Computed values

Ge at a Σ = 5 (001) twist boundary in fcc Rh (solute concentration at the boundary of 1 atom/0.72 nm²) was studied in DFT-PBEsol (remark: only its sign in r2SCAN was checked against measurements), where its Rice-Wang change in work of separation per solute atom, solute left in its as-cleaved position (negative if embrittling) equals -0.45 eV.
Within RPBE on rescaled r2SCAN geometries, oxygen trapped by the aluminum vacancy in AlTi2N (space group P6_3/mmc, No. 194) (O coordination: 3 Ti, incl. E_f(V_Al) vs. elemental Al, O source: O2 gas) (remark: not checked against measurements) is found to have a dissolution energy neglecting zero-point vibrations of -0.82 eV and a heat of solution with the ZPE correction calculated in r2SCAN of -0.79 eV.
F_i–Te_Si in diamond cubic elemental silicon (charge 0, spin 1/2, about C3v symmetry, nucleus: Si with 4 Si at 2.35 to 2.36 Å, 5.78 Å from the atom with the most spin, mean of 3 alike) was studied in DFT-HSE06 (remark: the cell is far too small for this state; sensitive to the k-mesh; rough, as it's sensitive to the k-mesh; the isotropic part lacks core polarization), where its isotropic part of the ²⁹Si hyperfine tensor equals -24.0 MHz and its b(²⁹Si) (A∥ = a + 2b) equals -0.29 MHz.
polar orthorhombic (Pca21) ZrO2 with Ca on 6.25% of the cation sites and Nb on 12.5% of the cation sites (zero external stress, single Zr26Nb4Ca2O64 SQS cell, concerted ferroelectric switching by O migration across the cation layers via Pbcm) was studied in r2SCAN+rVV10 (remark: not checked against measurements), where its polarization switching barrier equals 122.1 meV per formula unit, its reaction energy of polarization switching, E_final − E_initial, without dopant rearrangement equals 3.6 meV per formula unit and its Psp (half the switching charge along c) equals 68.3 μC cm⁻².
The band of the O-H stretch of OH bonded to two Hf (2 modes per cell) at the reacting site after the step O-H* + O-HfCl3* → (O)2HfCl2* + HCl (earlier: HfCl4 binds at O-H and loses Cl as HCl) on amorphous HfO2 with 6.7 OH per nm² (1.2 nm² cell) was studied in r2SCAN+rVV10 (remark: not checked against measurements; one small patch, and a learned potential made the glass; the product may have lower forms), where its surface-normal component of the infrared intensity per cell equals 37 km/mol.
Ge–Si bond cleavage in Ge(OH)3-SiH3 (a cluster model of SiGe) by NH2O⁻ in aqueous solution (with 3 extra explicit water molecules and 1 M etchant, via an associative route) was studied in LC-ωPBE-D3(BJ)/SMD//B3LYP-D4 (remark: this method missed its lab check; the change with temperature is unreliable; B3LYP-D4 and ωB97M-V disagree, so the saddle may be misplaced; ωB97M-V's barriers for Ge and SiGe are far above those from measured etch rates), where its log₁₀(k_TST/s⁻¹) per bond (80 °C, [etchant] = 1 M) equals -4.6.
the aqueous cleavage of the Si-Ge bond of Si(GeH3)(OH)2-GeH3 (a cluster model of SiGe) by water (2 further explicit waters, in pure water, associative path) was studied in PBE0-D3(BJ)/SMD//B3LYP-D4 (remark: this method missed its lab check; ωB97M-V's barriers for Ge and SiGe are far above those from measured etch rates), where its Gibbs free energy barrier at 25 °C (largest rise from the reactants or any preceding minimum) equals 73.8 kJ/mol and its lg(k/s⁻¹) per bond from Eyring theory in pure H2O at 25 °C equals -0.1.
Within DD-RSH-CAM, a Re_Ga center in ordered Ga0.5Al0.5Sb (space group P-4m2, No. 115) (ordered phase of the alloy) is found to have a closest rhenium–antimony distance, charge state +1 of 2.58 Å, a rhenium displacement from the lattice site in the +1 charge state of 0.04 Å, a closest rhenium–antimony distance, charge state 0 of 2.56 Å, a rhenium displacement from the lattice site in the 0 charge state of 0.01 Å, a closest rhenium–antimony distance, charge state -1 of 2.57 Å and a rhenium displacement from the lattice site in the -1 charge state of 0.12 Å.
CuAl2 (space group I4/mcm) (C16 structure, in shear on (110) along [001], other stresses relaxed) was studied in DFT-PBEsol (remark: the same calculation in r2SCAN missed its lab check; in r2SCAN an instability sets in before the peak), where its ideal shear strength (ISS) taken as the first peak in true stress equals 9.43 GPa.
Within G0W0@ωB97X-D3(BJ)//ωB97X-D3(BJ), gaseous Ge(SH) (name: (sulfanyl)germanium) (remark: not checked against measurements) is found to have a binding energy of occupied level 1 counted down from the HOMO, degenerate levels counted once of 7.5 eV, a binding energy of occupied level 2 counted down from the HOMO, degenerate levels counted once of 10.2 eV, a binding energy of occupied level 3 counted down from the HOMO, degenerate levels counted once of 10.4 eV, a binding energy of occupied level 4 counted down from the HOMO, degenerate levels counted once of 13.4 eV, a binding energy of occupied level 5 counted down from the HOMO, degenerate levels counted once of 13.8 eV and a binding energy of occupied level 6 counted down from the HOMO, degenerate levels counted once of 15.7 eV.
Within DFT-r2SCAN, monoclinic (P21/c) Hf0.5Zr0.5O2 with Pr on 6.25% of the cation sites and compensating vacancies on 1.56% of the O sites (stress-free, one quasi-random Hf15Zr15Pr2O63 cell) is found to have a ⟨ε^S⟩, static relative permittivity of 19.2, a lowest principal static dielectric constant at constant strain of 16.0, an intermediate principal static dielectric constant at constant strain of 20.0 and a largest principal static dielectric constant at fixed strain of 21.6.
Within ωB97X-D3(BJ), the gas-phase protolysis Ta(CH3O)Cl4 + CH3OH → Ta(CH3O)2Cl3 + HCl is found to have an entropy of activation at 298 K and 1 bar (singlet pathway, from separated reactants) of -171.7 J/(mol K) and a change in zero-point energy on going from the free reactants to the singlet transition state of -7.2 kJ/mol.